Computed values

intermetallic ZrTaMo(010) surface (Cmmm), 13.9 Å film
functional: WC
DOS within ~0.2 eV of E_F: 1.292 states/eV per atom

WMo5 (P2/m), (100) surface, 8.1 Å film
functional: DFT (PBEsol)
DOS within ~0.2 eV of E_F: 0.752 states/eV per atom